Calculated properties

HgZn7Se4S4 [P-42m], wavelength: 405, thickness: 500, diameter: 20, bias: 1.2, gap: HSE06, bands: semilocal by a photodiode's simulation (drift-diffusion, with HSE06's gap and AMSET on r2SCAN's bands) -> quantum efficiency at a wavelength of 405 nm 98 %, saturation photocurrent density 7012.3 A/cm²